First-principles data

r2SCAN0 predicts that cubic NaClO3 has a theoretical least direct gap of 8.84 eV.